Computed values

GaLuO3 in P6_3cm | HSE06, with r2SCAN's spin-orbit correction | theoretical band gap energy Eg of the photodiode material: 4.38 eV
Hg3O6W in P-1 | HSE06, with r2SCAN's spin-orbit correction | theoretical band gap energy Eg of the photodiode material: 1.86 eV
ilmenite-type GeO3Zn in R-3 | HSE06, with r2SCAN's spin-orbit correction | theoretical band gap energy Eg of the photodiode material: 4.42 eV
AuLaO3 in Pbcm | HSE06, with r2SCAN's spin-orbit correction | theoretical band gap energy Eg of the photodiode material: 3.45 eV